DFT results

When an O atom (bonded to 1 In, 2 Ga and 1 Zn; to 1 In and 2 Ga without the defect; 3.59 Å from the defect) at interstitial H (charge -1; as a hydroxyl; nearest metals Zn at 2.5 Å, Ga at 2.6 Å, Ga at 2.6 Å, Zn at 2.7 Å and In at 3.0 Å) in a-InGaZnO$_{4}$ is calculated with LAK on r2SCAN geometries (remark: such values missed their lab check; a learned potential made the glass; it may ionize in a larger cell; metals trap two of the electrons, and in HSE06 such forms are almost never as stable as charge +1; includes a lasting rearrangement of the glass), the ¹⁷O quadrupole coupling constant (C_Q) is -3.93 MHz.

When an O atom (bonded to 2 In and 2 Zn at 2.01 to 2.32 Å) in amorphous In-Ga-Zn oxide (In:Ga:Zn = 5:1:6) (defect-free, quenched sample 2) is calculated with r2SCAN (remark: such values missed their lab check; a learned potential made the glass), the ¹⁷O quadrupole coupling constant (C_Q) is 1.96 MHz and the η$_{Q}$ is 0.28.

We ran r2SCAN with semicore states on an O atom (bonded to 1 In, 1 Ga and 1 Zn at 1.84 to 2.10 Å) in amorphous 1:2:1 indium-gallium-zinc oxide (defect-free, quenched sample 3) (remark: such values missed their lab check; a learned potential made the glass) and found that its ¹⁷O quadrupole coupling constant (C_Q) is 5.47 MHz.

We ran LAK on r2SCAN geometries on an O atom (bonded to 3 In; 2.79 Å from the defect) at an O vacancy holding one H (charge +1; as H on metal; the missing O was bonded to 3 In; nearest metals In at 2.0 Å, In at 2.5 Å, Zn at 2.8 Å, In at 2.9 Å and In at 3.3 Å) in amorphous In-Ga-Zn oxide (In:Ga:Zn = 4:2:3) (remark: such values missed their lab check; a learned potential made the glass) and found that its ¹⁷O quadrupole coupling constant (C_Q) is 5.23 MHz.